Calculated properties

| compound | system | theory | remark | thermochemical threshold energy at 0 K [eV] |
|---|---|---|---|---|
| ionizing collision of an electron with a free SnHBr molecule producing SnBr + H⁺ + 2e | - | B2GP-PLYP-D3(BJ)//ωB97X-D3(BJ) | not checked against measurements | 15.98 |
| VO⁻ + Br dissociation channel of electron attachment to an isolated VOBr molecule | - | CCSD(T)//ωB97X-D3(BJ) | not checked against measurements; some of this molecule's thresholds have a large triples correction; spin-contaminated | 2.63 |
| ionizing collision of an electron with a free BiF5 molecule producing BiF4 + F⁺ + 2e | - | B2GP-PLYP-D3(BJ)//ωB97X-D3(BJ) | not checked against measurements | 19.97 |
| gas-phase dissociative ionization e⁻ + 2-C5F8 → CF3CCCF2⁺ + CF3 + 2 e⁻ | parent molecule: octafluoro-2-pentyne | B2GP-PLYP-D3(BJ)//ωB97X-D3(BJ) | this method's mean absolute error is over its lab check's limit | 12.10 |
| gas-phase dissociative electron attachment e⁻ + BHEt → BEt + H⁻ | - | CCSD(T)//ωB97X-D3(BJ) | not checked against measurements | 2.38 |
| the gas-phase dissociative electron attachment e⁻ + GeHEt2 → GeHEt + C2H5⁻ | - | CCSD(T)//ωB97X-D3(BJ) | not checked against measurements | 2.22 |
| gas-phase dissociative electron attachment e⁻ + La(tBu)Cl2 → LaCl2⁻ + tBu | - | B2GP-PLYP-D3(BJ)//ωB97X-D3(BJ) | not checked against measurements | 1.26 |
| the gas-phase dissociative ionization e⁻ + Hf(GeH3)Cl3 → HfCl3 + GeH3⁺ + 2 e⁻ | - | B2GP-PLYP-D3(BJ)//ωB97X-D3(BJ) | not checked against measurements | 10.67 |
| gas-phase dissociative ionization e⁻ + Nb(NtBu)Br3 → NbBr3 + NtBu⁺ (rearranged) + 2 e⁻ | - | B2GP-PLYP-D3(BJ)//ωB97X-D3(BJ) | not checked against measurements; the double hybrid and the other functionals disagree | 12.20 |
| SnBr(g) + e⁻ → Sn(g) + Br⁻(g) | - | ωB97M-V//ωB97X-D3(BJ) | not checked against measurements; an atom's spin-orbit lowering may be too small | 0.05 |
| Sb(OH)2⁺ + O + 2e⁻ channel in electron ionization of gaseous SbO(OH)2 | - | PBE0-D3(BJ)//ωB97X-D3(BJ) | not checked against measurements | 10.66 |
| gas-phase dissociative electron attachment e⁻ + MgMe(OH) → MgMe + OH⁻ | - | CCSD(T)//ωB97X-D3(BJ) | not checked against measurements | 3.06 |
| GeCl2⁻ formation through loss of neutral OH in DEA to gaseous GeCl2(OH) | - | PBE0-D3(BJ)//ωB97X-D3(BJ) | not checked against measurements | 0.71 |
| the gas-phase dissociative ionization e⁻ + SiHFCl2 → SiHCl2⁺ + F + 2 e⁻ | - | r2SCAN-D4//ωB97X-D3(BJ) | not checked against measurements | 14.40 |
| gas-phase dissociative electron attachment e⁻ + InH2Me → InH2⁻ + CH3 | - | CCSD(T)//ωB97X-D3(BJ) | not checked against measurements | 1.32 |
| gas-phase dissociative ionization e⁻ + Si(allyl)H3 → Si(allyl)H2⁺ + H + 2 e⁻ | - | PBE0-D3(BJ)//ωB97X-D3(BJ) | not checked against measurements | 10.18 |
| gas-phase reaction e + Ge(OAc)2 → Ge(OAc) + OAc⁺ + 2e with rearrangement of the cation | - | PBE0-D3(BJ)//ωB97X-D3(BJ) | not checked against measurements | 11.83 |
| gas-phase dissociative ionization e⁻ + Zr(MeCp)2 → Zr(MeCp)⁺ + MeCp + 2 e⁻ | - | r2SCAN-D4//ωB97X-D3(BJ) | not checked against measurements | 9.87 |
| ionizing collision of an electron with a free CoH(CO)3 molecule producing Co(CO)3 + H⁺ + 2e | - | PBE0-D3(BJ)//ωB97X-D3(BJ) | not checked against measurements; the double hybrid and the other functionals disagree | 15.79 |
| the gas-phase dissociative electron attachment e⁻ + SbCl3(NH3) → SbCl2(NH3)⁻ (as loosely held pieces) + Cl | - | B2GP-PLYP-D3(BJ)//ωB97X-D3(BJ) | not checked against measurements; a ground state's spin is unsure | 1.65 |
| gas-phase dissociative electron attachment e⁻ + PCl2(SMe) → PCl(SMe) + Cl⁻ | - | r2SCAN-D4//ωB97X-D3(BJ) | not checked against measurements | -0.31 |
| gas-phase EI fragmentation pathway SeCl(NCO) + e⁻ → [SeCl]⁺ + NCO + 2e⁻ | - | ωB97M-V//ωB97X-D3(BJ) | not checked against measurements | 11.76 |
| GaBr⁻ + F dissociation channel of electron attachment to an isolated GaFBr molecule | - | r2SCAN-D4//ωB97X-D3(BJ) | not checked against measurements | 2.90 |
| MoF4⁺ + F + 2e⁻ channel in electron ionization of gaseous MoF5 | - | r2SCAN-D4//ωB97X-D3(BJ) | not checked against measurements | 13.54 |
| GeF3⁻ formation through loss of neutral NH2 in DEA to gaseous GeF3(NH2) | - | B2GP-PLYP-D3(BJ)//ωB97X-D3(BJ) | not checked against measurements | 0.13 |
| ionizing collision of an electron with a free WOCl4 molecule producing WOCl3 + Cl⁺ + 2e | - | ωB97M-V//ωB97X-D3(BJ) | not checked against measurements | 15.74 |
| gas-phase reaction of P(SH) with a free electron to produce P and the SH⁻ anion | - | PBE0-D3(BJ)//ωB97X-D3(BJ) | not checked against measurements; a ground state's spin is unsure | 0.67 |
| gas-phase dissociative electron attachment e⁻ + SnH2(NCMe) → SnH(NCMe)⁻ (as loosely held pieces) + H | NCMe: acetonitrile | ωB97M-V//ωB97X-D3(BJ) | not checked against measurements | 1.65 |
| gas-phase dissociative electron attachment e⁻ + BMe2(OMe) → BMe2 + OCH3⁻ | - | r2SCAN-D4//ωB97X-D3(BJ) | not checked against measurements | 4.09 |
| SeOBr2⁻ + O dissociation channel of electron attachment to an isolated SeO2Br2 molecule | - | CCSD(T)//ωB97X-D3(BJ) | not checked against measurements | -0.54 |
| gas-phase dissociative electron attachment e⁻ + GeH(OMe)2 → GeH(OMe)⁻ + OCH3 | - | B2GP-PLYP-D3(BJ)//ωB97X-D3(BJ) | not checked against measurements | 1.63 |
| the gas-phase ion-pair formation e⁻ + GeF4(PMe3) → GeF3(PMe3)⁺ (as loosely held pieces) + F⁻ + e⁻ | - | r2SCAN-D4//ωB97X-D3(BJ) | not checked against measurements | 7.29 |